Simulation summary

| crystal | symmetry | system | lab value | functional | remark | result |
|---|---|---|---|---|---|---|
| In₂GaAsSb₂ | P-4m2 | - | - | HISS | - | volume 30.1 Å³ per atom |
| BaAg₂SiTe₄ | I222 | - | - | DFT (LDA) | - | enthalpy of formation -0.47 eV atom⁻¹ |
| Cs2NaAsCl6 | Fm-3m | - | - | WC | - | max. Γ phonon freq. (computed cell) 286.6 cm⁻¹ |
| Zr₂PtS₂Se₄ | P3m1 | - | - | rVV10 | - | mass density 5.906 g/cm3; mean nearest-neighbour distance 2.615 Å; lattice constant a 3.756 Å; unit cell dimension c 17.43 Å; average distance from the Zr site to its 6 nearest neighbors 2.685 Å |
| ordered Sc₀.₂₅Ga₀.₅Al₀.₂₅N | Amm2 | ε_[100] = +1.5%, uniaxial | - | WC | - | elastic strain energy 1.861 meV atom⁻¹; uniaxial normal stress (compression negative) 3.302 GPa |
| BaPdLi₂ | R-3m | - | - | r2SCAN+SOC | - | DOS near EF (about ±0.2 eV) 0.585 states/eV per atom; mean Fermi velocity ⟨vF⟩ 3.491 10⁵ m/s |
| ordered Ga₀.₃₇₅Al₀.₆₂₅P | R3m | - | - | DFT-HSE06 | - | computed smallest direct gap 2.862 eV |
| RbHg2InSe4 | I222 | - | - | DFT-HSE06 | - | enthalpy of formation -0.67 eV atom⁻¹ |
| HfTi₂V₆Mn₃ | Immm | - | - | BEEF-vdW | - | computed VBM–CBM gap 0.00 eV |
| LaBiAl2O6 | R3 | +3% biaxial strain in the (0001) plane, other dimensions held | - | CAM-B3LYP+SOC | - | computed VBM–CBM gap 6.86 eV |
| KHF₂ (potassium bifluoride) | R-3m | - | KHF2 (tetragonal, I4/mcm): formation enthalpy -2.412 eV/atom (298 K) | optPBE-vdW | - | enthalpy of formation -2.36 eV atom⁻¹ |
| ordered Ba₀.₅Sr₀.₅O₂ | Cmmm | - | - | PBEsol+D3 | - | electron effective mass 0.56 m0 |
| anti-CdI2-type dititanium oxide | P-3m1 | +4.5% shear, axes [11-20] and [1-100] | - | DFT-HSE06 | - | computed VBM–CBM gap 0.00 eV |
| ScPdCu | Cmcm | - | - | DFT (LDA) | doubtful: it includes the strain energy of another functional's geometry | enthalpy of formation -0.58 eV atom⁻¹ |
| rocksalt zinc oxide | - | ε_[001] = +0.75%, uniaxial | - | PET-OMat-S+D3(BJ) (machine-learned potential) | - | elastic strain energy 0.186 meV atom⁻¹; uniaxial normal stress (compression negative) 0.846 GPa |
| γ-Ge₂SiN₄ | - | (111) biaxial strain, ε = +3% | - | DFT-PBEsol | - | volume 9.9 Å³ per atom |